Simulation summary

At the r2SCAN meta-GGA level, a (001) slab of Y$_2$ZnSn in P2$_1$/m (slab thickness = 7.9 Å) shows a surface energy σ of 1.32 J m⁻². According to r2SCAN meta-GGA, MoGeSi in P4/mmm has an E$_f$ of -0.26 eV per atom. According to MS0, KNa$_2$VO$_4$ in I$\bar{4}$2m (remark: doubtful) has a hole conductivity effective mass (directional harmonic mean) of 4.229 m₀. According to HSE06 hybrid DFT, a (110) slab of ScHfIrCo in F$\bar{4}$3m (slab thickness = 9.0 Å) (remark: doubtful: it includes the strain energy of another functional's geometry) has a surface energy σ of 2.08 J m⁻². At the DFT (PBEsol) level, Mo incorporated on the Pt sublattice in cooperite (platinum monosulfide) (substitution level 1/16) shows a calculated HOMO-LUMO energy gap ΔE$_{HL}$ of 0.000 eV. At the DFT (PBEsol) level, a neutral Li monovacancy in LiSb$_3$O$_8$ in P2$_1$/c (relative to the pure elements, supercell of 48 atoms) shows an E$_{form}$ of 5.93 eV. According to r2SCAN meta-GGA, a (10$\bar{1}$0) slab of RhPt$_2$Zn in R$\bar{3}$m (slab thickness = 7.9 Å) has a calculated band gap of 0.00 eV. According to MS-B86bl, LiTl$_2$TiCl$_6$ in R$\bar{3}$ (remark: doubtful: the run may have ended in a false, metastable or unconverged electronic or spin state) has a DOS within ~0.4 eV of E$_F$ of 0.403 states/eV per atom. At the MS-PBEl level, a neutral La monovacancy (site 1 of 3) in Ca$_3$La$_5$ in P4/mmm (supercell of 32 atoms, under lanthanum-rich conditions) (remark: doubtful: it includes the strain energy of another functional's geometry) shows an E$_{form}$ of 1.30 eV. According to HSE06 hybrid DFT, Zn incorporated on the Au sublattice in BaMg$_2$AuSi in I4mm (substitution level 1/5) has a DOS within ~0.4 eV of E$_F$ of 0.348 states/eV per atom. According to SevenNet-l3i5 (machine-learned potential), Fe incorporated on the Mn sublattice in TaNbMoMn in P4mm (substitution level 1/8) has an energy of substitution of -0.23 eV. According to DFT (PBEsol), NbRh$_4$Al$_5$ in P4/mmm has an average volume per atom of 13.8 Å³ per atom.